BaSi (Cmcm), +3% biaxial strain in the (001) plane; PBE; density of states within about 0.2 eV of the Fermi level 0.377 states/eV per atom; energy relative to the unstrained cell 13.15 meV/atom; mean in-plane stress, positive in tension 2.103 GPa
B2 CaCd (Pm3̄m, #221), at the lattice parameters of CaIn; PBEsol; density of states within about 0.2 eV of the Fermi level 0.686 states/eV per atom; mean Fermi velocity 6.869 10⁵ m/s